Calculated properties

Crystal & Space group & System & Method & Work function [eV] \\
\hline
BaIrAs$_{2}$ & Cmcm & (1 1 1) facet & r2SCAN+rVV10 & 3.8 \\
Lu$_{2}$Ir$_{3}$B$_{6}$ & Cmmm & (0 4 1) facet & r2SCAN meta-GGA & 3.8 \\
Mg$_{8}$Sn & Cmcm & (0 0 1) facet & r2SCAN meta-GGA & 3.8 \\
Er$_{4}$Cu$_{5}$P$_{7}$ & I$\bar{4}$2m & (1 0 1) facet & r2SCAN meta-GGA & 4.2 \\
β-Nb$_{2}$N & - & (10$\bar{1}$1) facet & DFT (PBEsol) & 3.5 \\
Co2Ni5 & C2/c & (201) surface & r2SCAN meta-GGA & 5.0 \\
Ce$_{3}$Rh$_{4}$Si$_{4}$ & Immm & (1 1 4) facet & r2SCAN meta-GGA & 3.7 \\
MgPd2Au & Fm-3m & (311) surface & r2SCAN meta-GGA & 4.5 \\
TaNb2O6 & P42/mnm & (110) surface & DFT (PBEsol) & 4.0 \\
TaRu$_{3}$ & Pm$\bar{3}$m & (2 2 1) facet & r2SCAN meta-GGA & 4.4 \\
FeB-type LaCu & - & (0 0 1) facet & r2SCAN+rVV10 & 2.9 \\
Ac7Rh5 & C2/m & (20-3) surface & r2SCAN meta-GGA & 2.6 \\
LaRuSn$_{2}$ & Cmcm & (0 1 0) facet & r2SCAN meta-GGA & 2.9 \\
Ti$_{2}$TcOs & Fm$\bar{3}$m & (3 3 1) facet & r2SCAN meta-GGA & 4.2 \\
TaW$_{7}$ & P4/mmm & (1 1 2) facet & r2SCAN meta-GGA & 4.8 \\
Tb$_{6}$Ni$_{2}$Ga & Immm & (1 0 1) facet, no spin & r2SCAN meta-GGA & 3.5 \\